rev-vdW-DF2 predicts that Ti(N(CH3)2)3Cp adsorbed on N/Ti-terminated TiN(100) (remark: this method missed its lab check on binding energies) has an adsorption free energy in the harmonic approximation at 200 °C and 10 Pa of 0.64 eV, an adsorption free energy in the harmonic approximation at 300 °C and 10 Pa of 0.95 eV and an adsorption free energy in the harmonic approximation at 400 °C and 10 Pa of 1.26 eV.